DFT results

PBE run on rhombohedral ordered Zn₀.₅Cd₀.₅Te (space group No. 160), (0001) in-plane biaxial strain of +0.75% finished: εzz (z normal to the (0001) plane) = -0.489 %
PBE+D3(BJ) run on tetragonal tin cadmium oxide SnCdO₂ (space group No. 99), P = 4.5 GPa finished: a-axis length = 3.924 Å, c = 3.953 Å, ρ_calc = 7.179 g/cm³, ⟨dNN⟩ = 2.201 Å, shortest bond length from O to its first coordination sphere = 2.187 Å, largest O–ligand distance in the first coordination shell = 2.244 Å